DFT results

ωB97X-D3(BJ) run on RhF6 + In(CH3)3 → Rh(CH3)F5 + In(CH3)2F TS (ligand exchange, gas phase), quartet path, step 2 of 2 finished: length of the Rh–F bond that is cleaved in the reaction = 2.45 Å, Rh-F MBO (bond broken on reaction) = 0.21, length of the In–C bond that is cleaved in the reaction = 4.67 Å, In-C MBO (bond broken on reaction) = 0.00, Rh-C bond distance (bond that forms during the reaction) = 2.99 Å, Mayer bond index of the Rh-C bond that the reaction creates = 0.20